{"formula": "tetragonal Hf2PdH2", "sg": "No. 139", "xc": "DFT-PBEsol", "ωln [meV]": 10.3, "clean-limit London penetration depth [nm]": 53, "coherence length ξ of the defect-free superconductor [nm]": 66, "superconducting gap variation over the Fermi surface [%]": 53, "λ × mean-squared phonon energy [meV²]": 1314, "thermodynamic critical magnetic field at 0 K [mT]": 71}
{"formula": "trigonal Ti2Hg2C", "sg": "No. 164", "xc": "DFT-PBEsol", "ωln [meV]": 19.1, "λ × mean-squared phonon energy [meV²]": 294}
{"formula": "cubic LiZr3P4", "sg": "No. 221", "xc": "DFT-PBEsol", "ωln [meV]": 21.7, "clean-limit London penetration depth [nm]": 53, "coherence length ξ of the defect-free superconductor [nm]": 1067, "superconducting gap variation over the Fermi surface [%]": 116, "λ × mean-squared phonon energy [meV²]": 309}
{"formula": "cubic LiMgPtSi", "sg": "No. 216", "xc": "DFT-PBEsol", "ωln [meV]": 13.2, "clean-limit London penetration depth [nm]": 37, "coherence length ξ of the defect-free superconductor [nm]": 788, "superconducting gap variation over the Fermi surface [%]": 26, "λ × mean-squared phonon energy [meV²]": 255}
{"formula": "tetragonal Th2Ge", "sg": "No. 140", "xc": "DFT-PBEsol", "ωln [meV]": 10.3, "λ × mean-squared phonon energy [meV²]": 42}
{"formula": "hexagonal ReZn", "sg": "No. 187", "xc": "DFT-PBEsol", "ωln [meV]": 15.5, "clean-limit London penetration depth [nm]": 56, "coherence length ξ of the defect-free superconductor [nm]": 96, "superconducting gap variation over the Fermi surface [%]": 75, "λ × mean-squared phonon energy [meV²]": 190}
{"formula": "orthorhombic La5Mg", "sg": "No. 65", "xc": "DFT-PBEsol", "ωln [meV]": 6.2, "clean-limit London penetration depth [nm]": 94, "coherence length ξ of the defect-free superconductor [nm]": 19, "superconducting gap variation over the Fermi surface [%]": 24, "λ × mean-squared phonon energy [meV²]": 80}
{"formula": "tetragonal Hf2Ta5In", "sg": "No. 123", "xc": "DFT-PBEsol", "ωln [meV]": 11.5, "clean-limit London penetration depth [nm]": 51, "coherence length ξ of the defect-free superconductor [nm]": 47, "superconducting gap variation over the Fermi surface [%]": 41, "λ × mean-squared phonon energy [meV²]": 160}